Calculated properties

sodium zinc orthosilicate (Na2ZnSiO4) (space group Pna21) | r2SCAN meta-GGA | electron effective mass m_e* along the a direction: 0.43 m_0 | electron m* (∥ b): 0.45 m_0 | electron effective mass along the c axis: 0.45 m_0